Ag2Cl2HgO (space group Cmc2_1, no. 36) was studied in r²SCAN, where its Ag 4d orbital occupancy per atom equals 9.9, its occupied Ag 4d band centre relative to the VBM equals -2.17 eV, its Hg 5d orbital occupancy per atom equals 9.7, its occupied Hg 5d band centre relative to the VBM equals -6.13 eV, its O 2p orbital occupancy per atom equals 5.1 and its occupied O 2p band centre relative to the VBM equals -3.50 eV.
F5O7V6 (space group P1, no. 1) was studied in HSE06, where its size of the largest magnetic moment inside any vanadium atomic sphere equals 1.54 Bohr magnetons.
Within r²SCAN+rVV10, Cs5Br4F (space group I4) is found to have an energy offset between the first and second valence bands of 0.00 eV.
Within r²SCAN, ZrTi2Ni2 (space group P4/mbm) is found to have a cell volume per atom of 15.3 Å³/atom.
BaPt4Sn2 (space group I4/mcm, no. 140) was studied in r²SCAN, where its Fermi-level density of states equals 0.43 per eV per atom.
Within r²SCAN+U, F6NiPdZn (space group P-31c, no. 163) is found to have a magnetic Curie temperature of 89 K, a molecular-field ordering temperature of 131 K, a Curie-Weiss temperature θCW of -156 K and a magnon band width of 37 meV.
Within r²SCAN+rVV10, Au3MnTe4 (space group P-43m, no. 215) is found to have a magnitude of the Mn spin magnetic moment with spin-orbit coupling of 4.30 Bohr magnetons.
Within HSE06, Ca4F3Mg4O17P4 (space group C2, no. 5) is found to have a calculated band-gap energy of 3.47 eV.
Within r²SCAN+rVV10, BiSbSn4 (space group Pmmm, no. 47) is found to have a free-carrier plasma frequency of 8.99 eV, a root mean square (RMS) electron velocity on the Fermi surface of 13.3 ×10⁵ m/s, a λ × ρ0 of 8.45 ×10⁻¹⁶ Ω m², a ħω_p,min of 8.75 eV, a largest principal plasma frequency of 9.14 eV and a resistivity × MFP along the best axis of 8.18 ×10⁻¹⁶ Ω m².
FeUCl6 (space group C2/m) was studied in r²SCAN+U+rVV10, where its ⟨q_Bader⟩(Fe) equals 1.38 e, its ⟨q_Bader⟩(U) equals 2.41 e and its ⟨q_Bader⟩(Cl) equals -0.63 e.
Within r²SCAN+rVV10, C32H26Mn2N4O10 (space group P-1, no. 2) is found to have an electron DOS mass mde of 3.5 mₑ, a 300 K effective density of conduction-band states NC of 1.7e+20 cm^-3, a spacing of the two lowest conduction bands in the spin channel of the CBM of 0.13 eV, an energy of the opposite-spin conduction band minimum above the CBM of 0.10 eV, a mh* of 18 mₑ and a density-of-states mass md* for holes of 6.2 mₑ.
C16H18O2 (space group Fdd2, no. 43) was studied in r²SCAN+rVV10, where its conduction-band effective mass equals 5.50 mₑ.
ordered CeI0.5Cl2.5 (space group Pm, no. 6) was studied in r²SCAN+U, where its cell volume per atom equals 28.5 Å³/atom.
F5KLiRh (space group C2/c, no. 15) was studied in r²SCAN, where its avg. Bader vol. (K) equals 18.9 Å3, its avg. Bader vol. (Li) equals 3.1 Å3, its avg. Bader vol. (Rh) equals 12.1 Å3 and its avg. Bader vol. (F) equals 15.5 Å3.
Within r²SCAN, Ag2BaS3SeV (space group P1, no. 1) is found to have a V–S nearest-neighbor distance of 2.20 angstrom, a V–Se nearest-neighbor distance of 2.38 angstrom, an Ag–S nearest-neighbor distance of 2.45 angstrom and a Ba–S nearest-neighbor distance of 3.27 angstrom.
CaMnBr4 (space group C2/m) was studied in r²SCAN+U+rVV10, where its mh* along b equals 1.3 mₑ and its hole mass 29° off the bc-plane normal equals 5.6 mₑ.
Within r²SCAN, MgSeO3·2H2O (space group P2_1/c, no. 14) is found to have a mh* along b of 4.6 mₑ, a hole mass 13° off [101] of 10 mₑ and a hole mass 11° off [10−1] of 11 mₑ.
aluminate sodalite Al6Cd4O12Te was studied in r²SCAN, where its electric field gradient Vzz at Cd equals -0.68 ×10²¹ V/m², its asymmetry parameter η of the Cd EFG tensor equals 0.00, its electric field gradient Vzz at Al equals 0.56 ×10²¹ V/m², its asymmetry parameter η of the Al EFG tensor equals 0.00, its Al quadrupolar coupling constant CQ (absolute value) equals 1.98 MHz and its highest ν_NQR(Al) equals 0.594 MHz.
Within r²SCAN+rVV10, PdSbTe (space group P2_1/c, no. 14) is found to have a ⟨ε2^inter⟩ (800–2500 nm) of 28.
Ag3Zr2 (space group P4/nmm, no. 129) was studied in r²SCAN, where its imaginary part of the interband dielectric function at 3 eV equals 10 and its imaginary part of the interband dielectric function at 5 eV equals 8.0.
FeS6V3 (space group R-3, no. 148) was studied in HSE06, where its calculated band-gap energy equals 0.11 eV.
Within r²SCAN+SOC, BaMgSe2 (space group Pnma, no. 62) is found to have an Eg (r2SCAN+SOC) of 2.07 eV.
Cl2Se2Sn3 (space group C2/m, no. 12) was studied in r²SCAN+rVV10, where its electric field gradient Vzz at Se equals -5.66 ×10²¹ V/m², its asymmetry parameter η of the Se EFG tensor equals 0.67, its electric field gradient Vzz at Cl equals -5.09 ×10²¹ V/m², its asymmetry parameter η of the Cl EFG tensor equals 0.11, its Cl quadrupolar coupling constant CQ (absolute value) equals 10.1 MHz and its highest ν_NQR(Cl) equals 5.04 MHz.
Ba3Ga4Ge2 (space group C2/m, no. 12) was studied in r²SCAN, where its λ_dip (reflectance) equals 490 nm and its dip reflectivity R_dip equals 39 %.
Within r²SCAN, Ag2La2Pd (space group Amm2, no. 38) is found to have a ⟨q_Bader⟩(La) of 1.44 e, a ⟨q_Bader⟩(Pd) of -1.05 e and a ⟨q_Bader⟩(Ag) of -0.92 e.
Mo6NbTi (space group P4/mmm, no. 123) was studied in r²SCAN, where its cell volume per atom equals 15.8 Å³/atom.
K4U3PuO12 (space group C2/m) was studied in r²SCAN+U, where its formation enthalpy equals -3.09 eV/atom.
F2Ge (space group C2/c, no. 15) was studied in r²SCAN+rVV10, where its Ge–F nearest-neighbor distance equals 1.88 angstrom.
The 119Sn Mössbauer spectrum of PdRh2Sn3Y3 (space group P-62m, no. 189) was studied in r²SCAN, where its δIS (Sn, rel. to CaSnO3 or SnO2) equals 1.73 mm/s, its tin quadrupole splitting Δ equals 1.15 mm/s, its electric field gradient Vzz at Sn equals -13.8 ×10²¹ V/m² and its asymmetry parameter η of the Sn EFG tensor equals 0.19.
C11H8Cl2N2OS (space group P-1) was studied in r²SCAN+rVV10, where its bulk modulus B0 equals 12 GPa.
MnNi2Se4 (space group C2/m, no. 12) was studied in r²SCAN, where its ⟨q_Bader⟩(Ni) equals 0.57 e, its ⟨q_Bader⟩(Mn) equals 1.12 e and its ⟨q_Bader⟩(Se) equals -0.57 e.
Within r²SCAN, Bi2In8Ir (space group P-1, no. 2) is found to have a Fermi-level density of states of 0.36 per eV per atom.